First-principles data

| compound | symmetry | system | method | surface energy [J/m^2] |
|---|---|---|---|---|
| double perovskite ReInSr2O6 | - | (010) surface plane, t_film = 11.5 Å | MACE-MPA-0 (machine-learned potential) | 1.02 |
| KGeTe3 | P-1 | (001) surface, 6.5 Å film | PET-OMat-S (machine-learned potential) | 0.18 |